Computed values

Crystal	Symmetry	Theory	G-modulus [GPa]	Tensile modulus [GPa]
trilithium nitride	P6/mmm	r2SCAN	37	90
protactinium ruthenium boride PaRu₃B	Pm3̄m	r2SCAN	118	305